DFT results

formula & space group & functional & modulus of rigidity (G) [GPa] & modulus of elasticity [GPa] & negative ratio of transverse to axial strain & density [g/cm³] & bulk modulus −V(∂P/∂V) [GPa] & elastic anisotropy (universal index) \\
\hline
C$_{4}$H$_{18}$N$_{2}$O$_{9}$P$_{2}$Zn & P$\bar{1}$ & r2SCAN+rVV10 & 10.5 & 28.0 & 0.34 & 1.98 & 27.9 & 1.6 \\